Computed values

DFT-PBE predicts that Ta2CoC2 in P4/mnc has a maximum local spin moment of 0.000 Bohr magnetons.

PBE+U predicts that tetragonal Fe1 O6 Sr2 V1 in I4/m has a maximum local spin moment of 4.260 Bohr magnetons.

MS2 predicts that tetragonal Cr2 Na1 O4 in I4₁/amd (in the NaMo₂O₄ lattice) has a maximum local spin moment of 2.366 Bohr magnetons.

DFT-HSE06 gives a sheet of VSSe (+1% biaxial strain in its plane) a maximum local spin moment of 1.249 Bohr magnetons.